Computed values

Formula  Symmetry  Theory  Result
CsNdMgTe3  Cmcm  r²SCAN+rVV10 shifted to the HSE06 gap  na(589 nm) 2.83; refractive index along the b axis at 589 nm 2.54; refractive index nc at 589 nm 2.71
Cs2Rb2CdAs2  R-3m  r²SCAN+rVV10 shifted to the HSE06 gap  ordinary refractive index at 589 nm 2.68; refractive index nc at 589 nm 3.62
Cs3Ca2PuCl9  P-3m1  r²SCAN+rVV10 shifted to the HSE06 gap  ordinary refractive index at 589 nm 1.70; refractive index nc at 589 nm 1.77
KFeF4  Pnma  r²SCAN+U shifted to the HSE06 gap  na(589 nm) 1.52; refractive index along the b axis at 589 nm 1.49; refractive index nc at 589 nm 1.50